crystal; space group; case; method; largest lasting moment of a d shell in the paramagnet [μB]; largest instantaneous moment of a d shell [μB]
tetragonal silicon disulfide; I-42d; substitutional Ni on the Si site, 1 in 8; PBEsol+DMFT; 0.486; 1.097
Fe6Ga2B; P31m; Sn substituting for Ga, 1 in 6; PBEsol+DMFT; 1.896; 2.372
baddeleyite-type titanium dioxide; P21/c; substitutional Sn on the Ti site, 1 in 8; PBEsol+DMFT; 0.043; 1.165
hexagonal Ti2SiN; P63/mmc; substitutional Sn on the Si site, 1 in 8; PBEsol+DMFT; 0.098; 1.569
LaCuO3; R-3c; Na substituting for Cu, 1 in 8; PBEsol+DMFT; 0.097; 0.939
Ba2CaCr2O6; I4/mmm; -; PBEsol+DMFT; 2.886; 3.036
Ba2RuIrGa6; Fm-3m; Ni substituting for Ru, 1 in 4; PBEsol+DMFT; 0.033; 1.417
cubic intermetallic MgFeIr2; Fm-3m; -; PBEsol+DMFT; 2.827; 2.997